Simulation summary

Nb3B2 in P4/mbm, (111) surface by PBEsol -> surface formation energy 3.35 J/m^2
hexagonal GeN2Sc3 in P6_3/mmc, hexagonal, (10-10) face by r2SCAN+rVV10 -> surface formation energy 1.62 J/m^2
hexagonal Ge3NdV in P6_3/mmc, hexagonal, (20-21) face by PBEsol -> surface formation energy 1.24 J/m^2
tetragonal cadmium diarsenide (CdAs2) in I4_122, tetragonal, (1 0 0) face by r2SCAN -> surface formation energy 0.54 J/m^2